First-principles data

pyrochlore Y2Ge2O7 (Fd-3m), ion: Cu, by: interstitial, directions: 1
functional: a search for hops corrected in HSE06 (with a learned potential, which alone relaxed some or all structures)
HSE06 diffusion barrier for interstitial copper along the most favourable path: 2.09 eV

hexagonal Mn2Mo3O8 (P63mc)
functional: HSE06 (on a learned potential's structures, which DFT didn't relax again where its forces were small, with any size correction from that potential's own relaxations, and in HSE06's lattice)
HSE06 diffusion barrier for interstitial copper along the most favourable path: 0.69 eV